First-principles data

Crystal, Method, Remark, Thermochemical threshold at 0 K [eV]
process SiH(SiH3)2(g) + e⁻ → Si(SiH3)2(g) + H⁺(g) + 2e⁻, CCSD(T)//ωB97X-D3(BJ), not checked against measurements, 16.67